We ran r2SCAN+rVV10 on Nb₂SeS₂ [No. 164] and found that its formation energy is -1.0 eV/atom.
We ran r2SCAN on AlSb and found that its formation energy is -0.3 eV/atom. When AlSb (F-43m) is measured, the formation enthalpy is -50.2 kJ/mol, or -0.26 eV/atom.
We ran r2SCAN on TiGe₂N₄ [No. 194] (ISPIN = 1) and found that its formation energy is -0.5 eV/atom.
We ran r2SCAN+rVV10 on Si₂CO₆ [No. 136] and found that its formation energy is -2.3 eV/atom.
We ran r2SCAN+rVV10 on PtOF₂ [No. 12] and found that its volume is 12 Å³/atom.
We ran r2SCAN on Mg₃ScAlN₄ [No. 186] and found that its density is 3.26 g/cm³ and its cohesive energy is 4.78 eV/atom.
We ran r2SCAN on La₂AlCr₂N₅ [No. 2] and found that its volume is 13 Å³/atom.
We ran r2SCAN on Li₂Mn₂GeO₅ [No. 44] and found that its bulk modulus is 81 GPa.
When Na4Cu2NiF10 [P21] is calculated with HSE06, the theoretical band gap is 3.8 eV.
When Fe₃Ni₄Zn [No. 123] (double counting: fixed, bands: r2scan, kelvin: 600) is calculated with r2SCAN+DMFT at 600 K with a fixed double counting, paramagnetic, the paramagnet's gap by DMFT is 0.0 eV, the paramagnet's largest lasting local moment along one axis by DMFT is 2.28 μB and the largest instantaneous local moment along one axis by DMFT is 2.57 μB.
When InNbRuS₅ [No. 82] is calculated with r2SCAN+rVV10, the density is 4.92 g/cm³, the energy above competing phases is 102 meV/atom and the cohesive energy is 4.79 eV/atom.
We ran r2SCAN+U on MgTi2O4 [I41/a] and found that its gain of the lowest order found, collinear or not, over the try's own is 0.0 meV per magnetic atom, its gain of a non-collinear order with the crystal held is 0.0 meV per magnetic atom, its gain of a non-collinear order over the lowest collinear one is 0.0 meV per magnetic atom, its gain of a non-coplanar order over the lowest flat or collinear one is 0.0 meV per magnetic atom, its lead of the lowest order, collinear or not, over parallel spins is 10 meV per magnetic atom and its magnetisation with spins free to turn is 0.00 T.
When CoNi₈ [No. 139] is calculated with r2SCAN, the formation energy is 0.0 eV/atom.
We ran r2SCAN+rVV10 on Ni₃Ga₂Sb₄ [No. 11] and found that its magnetic moment is 0.0 μB/atom.
When In₂WO₅ [No. 14] is calculated with r2SCAN, the volume is 13 Å³/atom.
When CrAu₇Bi [No. 8] is calculated with r2SCAN, the density is 16.00 g/cm³, the energy above competing phases is 54 meV/atom, the cohesive energy is 3.30 eV/atom and the states at Fermi level is 0.33 per eV per atom.
We ran r2SCAN on Sc₂Ir₂B [No. 47] and found that its formation energy is -0.9 eV/atom.
We ran r2SCAN+rVV10 on MgZrSe₃ [No. 141] and found that its density is 4.59 g/cm³, its energy above competing phases is 53 meV/atom and its cohesive energy is 4.66 eV/atom.
We ran r2SCAN on the (011̄2) Mg₂Mn₃O₈ surface [No. 166] and found that its surface energy is 1.1 J/m2.
We ran r2SCAN on OsRe₃O₈ [No. 71] and found that its shear modulus is 123.2 GPa and its Young's modulus is 326 GPa.
We ran r2SCAN on Sr₂Mo₂O₅ [No. 65] and found that its volume is 14 Å³/atom.
We ran r2SCAN on the (221) PtBe surface [No. 198] and found that its surface energy is 1.9 J/m2.
We ran r2SCAN+rVV10 on the (110) HgSe₂ surface [No. 205] and found that its surface energy is 0.4 J/m2.
When La₂Pd₂S₅ [No. 38] is calculated with r2SCAN+rVV10, the formation energy is -1.6 eV/atom.